Computed values

Hf4CN3 (Cmmm) / DFT-r2SCAN / lowest principal plasma energy: 6.53 eV / solar absorption efficiency of a flat surface: 19 % / LSPR quality factor −ε′/ε″ (λ = 800 nm): 5.87 / optical reflectivity at a wavelength of 800 nm: 94 % / T_vis (daylight, 10 nm thick film): 70 % / reflectivity difference ΔR between polarisations at λ = 800 nm: 3 points